Calculated properties

NiScPa2S5 in Cmc21 by hybrid DFT (HSE06) => calculated E_gap 0.0 eV